Task: estimate the r2SCAN meta-GGA result for B6N4O3 (space group P-62m).
Answer: V/N 10.8 Å³ per atom

Task: estimate the r2SCAN meta-GGA result for CsO3Ti3 (space group C2/m).
Answer: V/N 24.4 Å³ per atom

Task: estimate the DFT-LDA result for C6NaSn2Ta7 (space group R3m).
Answer: V/N 13.3 Å³ per atom

Task: estimate the HSE06 hybrid DFT result for AlLaO6Te (space group P-31c).
Answer: V/N 12.9 Å³ per atom